DFT results

We ran HSE06 on Ti3Mo2Al [P4/mmm] (at 8 GPa) and found that its average volume per atom is 15.2 A^3/atom.

We ran r2SCAN on Pt2Cu3Au3 [Pm] (Pm order with 43% unlike pairs) and found that its average volume per atom is 14.9 A^3/atom.

We ran PBEsol on ZrIr6Al [P4/mmm] and found that its average volume per atom is 14.6 A^3/atom.

We ran PET-OMAD-S (machine-learned potential) on Zn2PN3 [Cmc21] and found that its average volume per atom is 10.4 A^3/atom.

When TaAu3 [Pmmn] is calculated with HSE06, the average volume per atom is 17.2 A^3/atom.

When Ti4MnPd3 [P4/mmm] is calculated with r2SCAN, the average volume per atom is 14.8 A^3/atom.

We ran PBEsol on RbAuH2S2 [Pm] and found that its average volume per atom is 21.2 A^3/atom.

When Sr6IrO [P-31m] is calculated with PBEsol, the average volume per atom is 38.4 A^3/atom.